Fe6Mn6Sc (space group Immm) | r2SCAN meta-GGA | electrons per atom (filled shells, Sc 3d): 1.9 | band centre from the Fermi level (filled shells, Sc 3d): -1.96 eV | electrons per atom (filled shells, Mn 3d): 5.6 | band centre from the Fermi level (filled shells, Mn 3d): -3.17 eV | electrons per atom (filled shells, Fe 3d): 6.8 | band centre from the Fermi level (filled shells, Fe 3d): -2.52 eV